barite-type CaSO4 in Pnma was studied in r2SCAN shifted to the HSE06 gap, where its energy at which direct absorption first reaches 1 per micrometre equals 8.33 eV, its computed offset of the absorption onset above the band gap equals 0.19 eV, its energy at which direct absorption first reaches 10 per micrometre equals 8.73 eV, its direct contribution to the absorption coefficient at 589 nm equals 0.00 per μm and its maximum theoretical PV efficiency for a 0.5-micrometer-thick absorber (direct absorption only) equals 0.0 %.
calcite lutetium orthoborate was studied in r2SCAN shifted to the HSE06 gap, where its energy at which direct absorption first reaches 1 per micrometre equals 7.41 eV, its computed offset of the absorption onset above the band gap equals 0.41 eV, its energy at which direct absorption first reaches 10 per micrometre equals 8.19 eV, its direct contribution to the absorption coefficient at 589 nm equals 0.00 per μm and its maximum theoretical PV efficiency for a 0.5-micrometer-thick absorber (direct absorption only) equals 0.0 %.
CdAgNaF4 in Imma was studied in r2SCAN shifted to the HSE06 gap, where its energy at which direct absorption first reaches 1 per micrometre equals 4.00 eV, its computed offset of the absorption onset above the band gap equals 0.43 eV, its energy at which direct absorption first reaches 10 per micrometre equals 6.62 eV, its direct contribution to the absorption coefficient at 589 nm equals 0.00 per μm and its maximum theoretical PV efficiency for a 0.5-micrometer-thick absorber (direct absorption only) equals 0.3 %.
MnRb3O3 in P21/c was studied in r2SCAN+U shifted to the HSE06 gap, where its energy at which direct absorption first reaches 1 per micrometre equals 3.06 eV, its computed offset of the absorption onset above the band gap equals 0.07 eV, its energy at which direct absorption first reaches 10 per micrometre equals 4.09 eV, its direct contribution to the absorption coefficient at 589 nm equals 0.00 per μm and its maximum theoretical PV efficiency for a 0.5-micrometer-thick absorber (direct absorption only) equals 3.6 %.
InLiNa2F6 in P21/c was studied in r2SCAN shifted to the HSE06 gap, where its energy at which direct absorption first reaches 1 per micrometre equals 7.84 eV, its computed offset of the absorption onset above the band gap equals 0.16 eV, its energy at which direct absorption first reaches 10 per micrometre equals 8.12 eV, its direct contribution to the absorption coefficient at 589 nm equals 0.00 per μm and its maximum theoretical PV efficiency for a 0.5-micrometer-thick absorber (direct absorption only) equals 0.0 %.
Within r2SCAN shifted to the HSE06 gap, Bi2O6Se in Ccce is found to have an energy at which direct absorption first reaches 1 per micrometre of 4.06 eV, a computed offset of the absorption onset above the band gap of 0.53 eV, an energy at which direct absorption first reaches 10 per micrometre of 4.90 eV, a direct contribution to the absorption coefficient at 589 nm of 0.00 per μm and a maximum theoretical PV efficiency for a 0.5-micrometer-thick absorber (direct absorption only) of 0.0 %.
Within r2SCAN shifted to the HSE06 gap, Tutton salt Tl2Mg(SO4)2·6H2O is found to have an energy at which direct absorption first reaches 1 per micrometre of 6.29 eV, a computed offset of the absorption onset above the band gap of 0.19 eV, an energy at which direct absorption first reaches 10 per micrometre of 6.62 eV, a direct contribution to the absorption coefficient at 589 nm of 0.00 per μm and a maximum theoretical PV efficiency for a 0.5-micrometer-thick absorber (direct absorption only) of 0.0 %.
Within r2SCAN shifted to the HSE06 gap, CsKCdH4 in Cmcm is found to have an energy at which direct absorption first reaches 1 per micrometre of 4.39 eV, a computed offset of the absorption onset above the band gap of 0.65 eV, an energy at which direct absorption first reaches 10 per micrometre of 5.13 eV, a direct contribution to the absorption coefficient at 589 nm of 0.00 per μm and a maximum theoretical PV efficiency for a 0.5-micrometer-thick absorber (direct absorption only) of 0.0 %.